Calculated properties

With r2SCAN with HSE06 band edges, we obtain for a substitutional Zn impurity at the Cu site in CuMgVO4 (copper magnesium vanadium oxide) (No. 63) (remark: further charges may be stable) a 300 K emission peak width (FWHM) for capture of a VBM hole by the 0 charge state of 0.48 eV.